DFT results

Crystal; System; Functional; Remark; Result
amorphous HfO2 with 6.7 F atoms/nm²; "F atom (bonded to C; one of 6 alike) of intact adsorbed hexafluoroacetylacetone (enol), areal coverage of 0.84 per square nanometer"; r2SCAN ΔSCF on r2SCAN+rVV10 geometries; "not checked against measurements; one small patch, and a learned potential made the glass; the surface is metastable, as it has a lower form; a bond of the surface opens"; "core-level F 1s binding-energy shift (relative to F bonded to C in gaseous Hhfac, a mean over 6 such atoms) -0.91 eV; initial-state part of the F 1s shift (relative to F bonded to C in gaseous Hhfac, a mean over 6 such atoms) 0.05 eV; final-state (screening) part of the F 1s shift (relative to F bonded to C in gaseous Hhfac, a mean over 6 such atoms) -0.96 eV"
clean TiN(100) slab; "F atom (bonded to C, and to Ti of the surface; one of 2 alike) of intact adsorbed CH2F2, areal coverage of 0.86 per square nanometer"; RPBE ΔSCF on r2SCAN+rVV10 geometries; "not checked against measurements; the hole is probably overscreened in this small cell"; core-level F 1s binding-energy shift (relative to F bonded to C in gaseous CH2F2, after adding the adsorbate-free surface's work function) -2.26 eV